- interstitial O at the coincidence interface of Si-terminated NiSi2(111) with O-terminated α-quartz SiO2(0001), interfacial solute density of one atom per 0.88 nm², 7:4 surface cells in coincidence at 19.1°, SiO<sub>2</sub> side strained by 2.4% and 2.4%: r2SCAN (remark: not checked against measurements; an idealized interface, with no sites tried inside the SiO2; the partner has distorted; may depend strongly on the coverage; the conductor would break within itself first; the bare oxygen-rich face may have a lower form) fracture-surface segregation energy of an interstitial solute relative to bulk NiSi<sub>2</sub>, solute on the NiSi<sub>2</sub> side (negative if bound) -2.69 eV